Crystal & Space group & Case & Method & Remark & Result \\
\hline
N$_{3}$Ti$_{5}$V & Cmmm & carbon substituting for nitrogen (site 4 of 4), 1 in 12 & r2SCAN+D3(BJ) & - & density of states within about 0.4 eV of the Fermi energy 0.501 states/eV per atom \\
Ga$_{4}$Pd$_{4}$Y$_{3}$ & C2/m & - & r2SCAN & - & density of states within about 0.4 eV of the Fermi energy 0.518 states/eV per atom \\
NbS$_{6}$Se$_{2}$W$_{3}$ & Imm2 & antimony substituting for selenium, 1 in 4 & HSE06+D3(BJ) & - & density of states within about 0.4 eV of the Fermi energy 0.284 states/eV per atom \\
Ag$_{5}$O$_{6}$Pb$_{2}$ & P$\bar{3}$1m & neutral interstitial helium, 39-atom cell & r2SCAN & - & density of states within about 0.4 eV of the Fermi energy 0.093 states/eV per atom \\
Heusler Co$_{2}$GaMn & - & palladium substituting for manganese, 1 in 8 & PBEsol & - & density of states within about 0.4 eV of the Fermi energy 0.713 states/eV per atom; degree of spin polarisation around E$_{F}$ 42.86 %; largest single-site spin moment (m$_{max}$) 2.698 μ_B \\
Cu$_{3}$Ge$_{4}$InSr$_{2}$ & P$\bar{4}$m2 & mercury substituting for indium, 1 in 4 & PBEsol & - & density of states within about 0.4 eV of the Fermi energy 0.324 states/eV per atom \\
AlPt$_{5}$ & Cmmm & nickel substituting for platinum (site 1 of 3), 1 in 30 & PBEsol & - & density of states within about 0.4 eV of the Fermi energy 0.729 states/eV per atom; degree of spin polarisation around E$_{F}$ -2.87 %; net μ$_{spin}$ per cell 1.094 μ_B; largest single-site spin moment (m$_{max}$) 0.489 μ_B \\
IrNi2RuCu2 & C2/m & - & HSE06 & - & density of states within about 0.4 eV of the Fermi energy 0.637 states/eV per atom; enthalpy of mixing ΔH$_{mix}$ from the P$\bar{3}$m1 end members IrNi$_{3}$Cu$_{2}$ and IrRu$_{3}$Cu$_{2}$ 164.7 meV atom⁻¹ \\
Ba2NiSbO6 & Fm-3m & Si substituting for Sb, 1 in 4 & PBEsol & - & density of states within about 0.4 eV of the Fermi energy 0.579 states/eV per atom \\
Au$_{8}$In$_{3}$ & C2/m & tin substituting for indium (next to 11 Au and 1 In), 1 in 9 & PBEsol & - & density of states within about 0.4 eV of the Fermi energy 0.278 states/eV per atom \\
ordered Hf$_{1.5}$Ti$_{0.5}$CS & P3m1 & - & PBEsol & - & density of states within about 0.4 eV of the Fermi energy 0.229 states/eV per atom \\
MnRh6Ga & Pmmm & In substituting for Ga, 1 in 4 & PBEsol & - & density of states within about 0.4 eV of the Fermi energy 1.052 states/eV per atom; net μ$_{spin}$ per cell 0.000 μ_B; largest single-site spin moment (m$_{max}$) 2.688 μ_B \\
AlNb$_{6}$W & Pm$\bar{3}$ & gallium substituting for aluminum, 1 in 4 & OFR2 & - & density of states within about 0.4 eV of the Fermi energy 0.820 states/eV per atom \\
B$_{2}$GaMg$_{2}$Rh$_{5}$ & P4/mbm & cadmium substituting for gallium, 1 in 4 & MS-PBEl & - & density of states within about 0.4 eV of the Fermi energy 0.288 states/eV per atom \\
CaAu2Ge2 & I4/mmm & neutral H interstitial, 25-atom cell & r2SCAN & - & density of states within about 0.4 eV of the Fermi energy 0.295 states/eV per atom \\
Co2FeSi & Fm-3m & Ge substituting for Si, 1 in 8 & LDA & - & density of states within about 0.4 eV of the Fermi energy 1.265 states/eV per atom; degree of spin polarisation around E$_{F}$ -65.58 %; net μ$_{spin}$ per cell 39.56 μ_B; largest single-site spin moment (m$_{max}$) 2.588 μ_B \\
ordered Mg$_{0.2}$Zn$_{0.8}$ & C2/m & aluminum substituting for zinc (site 1 of 2), 1 in 24 & LDA & doubtful & density of states within about 0.4 eV of the Fermi energy 0.297 states/eV per atom \\
Fe$_{3}$Mg$_{2}$P & R$\bar{3}$m & indium substituting for magnesium, 25% In & PBEsol & not the ground state & density of states within about 0.4 eV of the Fermi energy 0.715 states/eV per atom; degree of spin polarisation around E$_{F}$ -40.60 %; net μ$_{spin}$ per cell 9.147 μ_B; largest single-site spin moment (m$_{max}$) 1.633 μ_B \\
AgGe$_{4}$Ir$_{3}$Sr$_{2}$ & C222 & - & rev-vdW-DF2 & - & density of states within about 0.4 eV of the Fermi energy 0.587 states/eV per atom \\
Al$_{3}$LiNi$_{3}$Sc$_{3}$Zn$_{2}$ & Imm2 & - & r2SCAN+rVV10 & - & density of states within about 0.4 eV of the Fermi energy 0.474 states/eV per atom; enthalpy of mixing ΔH$_{mix}$ from the F$\bar{4}$3m end members ScNiZnAl and ScNiLiAl -7.563 meV atom⁻¹ \\
Al$_{6}$SrZn$_{2}$ & P4/mmm & lanthanum substituting for strontium, 1 in 4 & r2SCAN & doubtful & density of states within about 0.4 eV of the Fermi energy 0.391 states/eV per atom \\
P$_{3}$Pd$_{4}$Sr$_{2}$Zn & C222 & gold substituting for palladium (site 1 of 3), 1 in 12 & r2SCAN+SOC & - & density of states within about 0.4 eV of the Fermi energy 0.434 states/eV per atom \\
IrGe4 & P3121 & Sb substituting for Ir, 1 in 6 & optB88-vdW & - & density of states within about 0.4 eV of the Fermi energy 0.307 states/eV per atom \\
AlCoPu & P$\bar{6}$2m & indium substituting for aluminum, 11.1% In & GAM & doubtful & density of states within about 0.4 eV of the Fermi energy 2.105 states/eV per atom; degree of spin polarisation around E$_{F}$ 69.66 %; net μ$_{spin}$ per cell 43.16 μ_B; largest single-site spin moment (m$_{max}$) 5.334 μ_B \\
N$_{4}$Nb$_{3}$Zr & P$\bar{6}$m2 & boron substituting for nitrogen (next to 6 Nb), 1 in 16 & HSE06 & - & density of states within about 0.4 eV of the Fermi energy 0.246 states/eV per atom \\
Fe$_{3}$GaTa$_{2}$ & P6$_{3}$/mmc & mercury substituting for gallium, 1 in 6 & HSE06 & - & density of states within about 0.4 eV of the Fermi energy 0.678 states/eV per atom; degree of spin polarisation around E$_{F}$ 24.99 %; net μ$_{spin}$ per cell 39.6 μ_B; largest single-site spin moment (m$_{max}$) 2.892 μ_B \\
Sr2Zn4AlGe3 & P-4m2 & neutral Zn vacancy (site 3 of 3), 30-atom cell & r2SCAN+D3(BJ) & doubtful & density of states within about 0.4 eV of the Fermi energy 0.249 states/eV per atom \\
AlCrPt$_{2}$ & P4/mmm & - & PBEsol & - & density of states within about 0.4 eV of the Fermi energy 0.593 states/eV per atom; degree of spin polarisation around E$_{F}$ 41.12 %; largest single-site spin moment (m$_{max}$) 3.112 μ_B \\
ordered YNi$_{2}$Ge$_{1.5}$Si$_{0.5}$ & P$\bar{4}$m2 & - & r2SCAN-L & - & density of states within about 0.4 eV of the Fermi energy 0.542 states/eV per atom \\
C$_{4}$N$_{4}$TaZr$_{7}$ & Pm & bismuth substituting for zirconium (site 3 of 7), 1 in 21 & HSE06 & - & density of states within about 0.4 eV of the Fermi energy 0.226 states/eV per atom \\
AlMg$_{2}$Pd$_{4}$Y & R$\bar{3}$m & - & PBEsol & - & density of states within about 0.4 eV of the Fermi energy 0.396 states/eV per atom \\
HfMgPt$_{14}$ & P4/mmm & neutral interstitial boron, 32-atom cell & r2SCAN & - & density of states within about 0.4 eV of the Fermi energy 0.915 states/eV per atom \\